Computed values

formula & system & theory & remark & nitrogen–nickel bond distance to the surface [Å] & shortest adsorbate–surface N–Al distance [Å] & maximum N–Al bond distance to the substrate [Å] & Δz above the uppermost heavy atom of the adsorbate-free surface [Å] \\
\hline
clean NiAl(110) surface & N atom (bonded to 2 Ni and 3 Al of the surface) of adsorbed atomic N, coverage 1.08 × 10¹⁴ cm⁻² & r²SCAN+rVV10 & a bond of the surface opens & 1.86 & 1.94 & 2.29 & 0.3 \\